Calculated properties

Task: estimate the r²SCAN result for Y3Pd4As4 (space group Immm).
Answer: density of electronic states g(E) within roughly 0.4 eV on either side of the Fermi level 0.351 states/eV per atom